DFT results

ThPdGa$_5$ (space group P4/mmm, no. 123), (102) facet by r²SCAN => workfunction 3.95 eV
B2 ScRh, (211) facet by r²SCAN => workfunction 3.38 eV
Cu$_7$Be (space group P4/mmm, no. 123), (103) facet by r²SCAN => workfunction 4.75 eV
Co$_7$Ir$_3$ (space group Amm2, no. 38), (110) facet by r²SCAN => workfunction 4.67 eV
ZrRhCu$_2$ (space group I4/mmm, no. 139), (111) facet by r2SCAN+rVV10 => workfunction 4.31 eV
L12 CrPd$_3$, (221) facet by r²SCAN => workfunction 4.56 eV
C54-TiSi$_2$, (131) facet by r²SCAN => workfunction 4.14 eV [expt.: TiSi2 (Fddd): work function = 3.95 eV]
Fe7Ni2 (space group P-3m1), (01-13) surface by r²SCAN => workfunction 4.84 eV
Au$_7$CdAl$_2$ (space group I4/mmm, no. 139), (116) facet by r²SCAN => workfunction 4.74 eV
Ta2NbB2 (space group P4/mbm), (100) surface by r²SCAN => workfunction 4.12 eV
A15 Mo$_3$Pt, (211) facet by r²SCAN => workfunction 4.44 eV
BaPt$_3$Cu$_2$ (space group P6/mmm, no. 191), (11-21) facet by r²SCAN => workfunction 3.97 eV
RbMo₃Se₃ (space group P6₃/m, no. 176), (101̄0) slab by r²SCAN => workfunction 2.94 eV
TcFe12 (space group R-3), (3-1-21) surface by r²SCAN => workfunction 4.05 eV
BaPd$_2$Ga (space group Pnma, no. 62), (010) facet by r2SCAN+rVV10 => workfunction 3.31 eV
CaCr$_4$C$_4$ (space group I4/m, no. 87), (110) facet by r²SCAN => workfunction 2.07 eV
Sc$_3$AgGa$_2$ (space group P-3m1, no. 164), (01-14) facet by r²SCAN => workfunction 3.96 eV
Ag$_3$Sn$_2$Te$_4$ (space group C2/c, no. 15), (021) facet by r2SCAN+rVV10 => workfunction 4.86 eV
Ni$_2$HfGe (space group Cmcm, no. 63), (130) facet, non-spin-polarized by r²SCAN => workfunction 4.54 eV
IrIn (space group C2/m), (51-1) surface by r²SCAN => workfunction 4.68 eV
PdP$_2$ (space group C2/c, no. 15), (100) facet by r²SCAN => workfunction 5.25 eV
Y2Fe3Al (space group R-3m), (01-15) surface by r²SCAN => workfunction 3.32 eV
TiTc2Sb (space group Fm-3m), (110) surface by r²SCAN => workfunction 4.29 eV
HfTiIr (space group Imma), (013) surface by r²SCAN => workfunction 4.01 eV